Computed values

2H-MoS2 (P63/mmc), N on S's site next to N on S's site, 2H polytype, at the measured lattice, charge 0; r2SCAN meta-GGA (remark: such values missed their lab check, which had only other elements); mean initial-state Mo 3d binding energy shift of 3 atoms at 1.9 Å from the defect centre, relative to the pristine crystal: 0.17 eV; mean initial-state S 2p binding energy shift of 11 atoms at 3.5 Å from the defect centre, relative to the pristine crystal: 0.00 eV; mean initial-state Mo 3d binding energy shift of 5 atoms at 4.8 Å from the defect centre, relative to the pristine crystal: -0.03 eV; initial-state S 2p core-level shift ΔEB with respect to the perfect crystal for the atom at 5.9 Å from the defect centre: 0.00 eV